* Ti2InC in P63/mmc, negative charge carriers (e⁻): r2SCAN + spin-orbit coupling (remark: The undoped crystal's own electrons and holes change the coefficient by 10 μV/K or more up to 10²¹ per cm³ at 300 K, up to 10²¹ at 600 K and up to 10²¹ at 900 K, and the second set's often at heavier doping and lower temperature too. Those values, of which some even have their sign reversed, hang on the overlap, and on giving electrons and holes the same relaxation time. r2SCAN can close a real gap. HSE06 gives these bands no gap) thermopower at 900 K for a doping level of 1e+18 cm⁻³ 19 uV/K, thermopower at 900 K for a doping level of 1e+19 cm⁻³ 19 uV/K, thermopower at 900 K for a doping level of 1e+20 cm⁻³ 19 uV/K, thermopower at 900 K for a doping level of 1e+21 cm⁻³ 18 uV/K
* KNiIO6 in P312, negative charge carriers (e⁻): r2SCAN + spin-orbit coupling (remark: The electrons are so heavy that they may hop rather than move in bands, which the calculation assumes) thermopower at 900 K for a doping level of 1e+18 cm⁻³ -832 uV/K, thermopower at 900 K for a doping level of 1e+19 cm⁻³ -635 uV/K, thermopower at 900 K for a doping level of 1e+20 cm⁻³ -436 uV/K, thermopower at 900 K for a doping level of 1e+21 cm⁻³ -236 uV/K
* SrCaZnAsP in Cmc21, negative charge carriers (e⁻): r2SCAN + spin-orbit coupling thermopower at 900 K for a doping level of 1e+18 cm⁻³ -554 uV/K, thermopower at 900 K for a doping level of 1e+19 cm⁻³ -362 uV/K, thermopower at 900 K for a doping level of 1e+20 cm⁻³ -181 uV/K, thermopower at 900 K for a doping level of 1e+21 cm⁻³ -77 uV/K
* alpha-HfNBr, holes in the valence band: r2SCAN + spin-orbit coupling thermopower at 900 K for a doping level of 1e+18 cm⁻³ 612 uV/K, thermopower at 900 K for a doping level of 1e+19 cm⁻³ 414 uV/K, thermopower at 900 K for a doping level of 1e+20 cm⁻³ 217 uV/K, thermopower at 900 K for a doping level of 1e+21 cm⁻³ 75 uV/K
* LiSr2Ge3 in Fmmm, electrons: HSE06 + spin-orbit coupling thermopower at 900 K for a doping level of 1e+18 cm⁻³ -22 uV/K, thermopower at 900 K for a doping level of 1e+19 cm⁻³ -22 uV/K, thermopower at 900 K for a doping level of 1e+20 cm⁻³ -25 uV/K, thermopower at 900 K for a doping level of 1e+21 cm⁻³ -44 uV/K
* CdZnTe2 in R3m, electrons: r2SCAN + spin-orbit coupling thermopower at 900 K for a doping level of 1e+18 cm⁻³ -363 uV/K, thermopower at 900 K for a doping level of 1e+19 cm⁻³ -183 uV/K, thermopower at 900 K for a doping level of 1e+20 cm⁻³ -79 uV/K
* Hf2(CN2)N2 in P-3m1, negative charge carriers (e⁻): r2SCAN + spin-orbit coupling thermopower at 900 K for a doping level of 1e+18 cm⁻³ -699 uV/K, thermopower at 900 K for a doping level of 1e+19 cm⁻³ -501 uV/K, thermopower at 900 K for a doping level of 1e+20 cm⁻³ -303 uV/K, thermopower at 900 K for a doping level of 1e+21 cm⁻³ -115 uV/K
* ZnBeS2 in Pmn21, holes in the valence band: r2SCAN + spin-orbit coupling thermopower at 900 K for a doping level of 1e+18 cm⁻³ 667 uV/K, thermopower at 900 K for a doping level of 1e+19 cm⁻³ 469 uV/K, thermopower at 900 K for a doping level of 1e+20 cm⁻³ 274 uV/K, thermopower at 900 K for a doping level of 1e+21 cm⁻³ 121 uV/K
* AgCu2TaS4 in P-42m, holes in the valence band: r2SCAN + spin-orbit coupling thermopower at 900 K for a doping level of 1e+18 cm⁻³ 733 uV/K, thermopower at 900 K for a doping level of 1e+19 cm⁻³ 534 uV/K, thermopower at 900 K for a doping level of 1e+20 cm⁻³ 339 uV/K, thermopower at 900 K for a doping level of 1e+21 cm⁻³ 159 uV/K
* MgZnSe2 in Cm, holes in the valence band: r2SCAN + spin-orbit coupling thermopower at 900 K for a doping level of 1e+18 cm⁻³ 714 uV/K, thermopower at 900 K for a doping level of 1e+19 cm⁻³ 516 uV/K, thermopower at 900 K for a doping level of 1e+20 cm⁻³ 321 uV/K, thermopower at 900 K for a doping level of 1e+21 cm⁻³ 149 uV/K
* SrSnF4 in P4/nmm, negative charge carriers (e⁻): HSE06 + spin-orbit coupling thermopower at 900 K for a doping level of 1e+18 cm⁻³ -669 uV/K, thermopower at 900 K for a doping level of 1e+19 cm⁻³ -470 uV/K, thermopower at 900 K for a doping level of 1e+20 cm⁻³ -272 uV/K, thermopower at 900 K for a doping level of 1e+21 cm⁻³ -85 uV/K
* Ag2ZnSiO4 in Pc, negative charge carriers (e⁻): HSE06 + spin-orbit coupling thermopower at 900 K for a doping level of 1e+18 cm⁻³ -510 uV/K, thermopower at 900 K for a doping level of 1e+19 cm⁻³ -314 uV/K, thermopower at 900 K for a doping level of 1e+20 cm⁻³ -137 uV/K
* Sb2O(SO4)(TeO3) in P-1, negative charge carriers (e⁻): r2SCAN + spin-orbit coupling thermopower at 900 K for a doping level of 1e+18 cm⁻³ -755 uV/K, thermopower at 900 K for a doping level of 1e+19 cm⁻³ -556 uV/K, thermopower at 900 K for a doping level of 1e+20 cm⁻³ -358 uV/K, thermopower at 900 K for a doping level of 1e+21 cm⁻³ -159 uV/K
* Ba3Al3P5 in R-3c, negative charge carriers (e⁻): hybrid DFT (HSE06) thermopower at 900 K for a doping level of 1e+18 cm⁻³ -712 uV/K, thermopower at 900 K for a doping level of 1e+19 cm⁻³ -514 uV/K, thermopower at 900 K for a doping level of 1e+20 cm⁻³ -316 uV/K, thermopower at 900 K for a doping level of 1e+21 cm⁻³ -124 uV/K
* WO2Cl2 in Pmc21, negative charge carriers (e⁻): r2SCAN + spin-orbit coupling thermopower at 900 K for a doping level of 1e+18 cm⁻³ -637 uV/K, thermopower at 900 K for a doping level of 1e+19 cm⁻³ -439 uV/K, thermopower at 900 K for a doping level of 1e+20 cm⁻³ -243 uV/K, thermopower at 900 K for a doping level of 1e+21 cm⁻³ -90 uV/K
* SrNb2O6 in Pbam, holes in the valence band: HSE06 + spin-orbit coupling thermopower at 900 K for a doping level of 1e+18 cm⁻³ 811 uV/K, thermopower at 900 K for a doping level of 1e+19 cm⁻³ 612 uV/K, thermopower at 900 K for a doping level of 1e+20 cm⁻³ 414 uV/K, thermopower at 900 K for a doping level of 1e+21 cm⁻³ 220 uV/K